formula	symmetry	theory	formation enthalpy [eV per atom]
tetragonal intermetallic ThAu₂Al₂	No. 139	DFT-PBEsol	-0.69
cubic palladium cadmium arsenide (PdCdAs)	No. 216	r2SCAN+rVV10	-0.24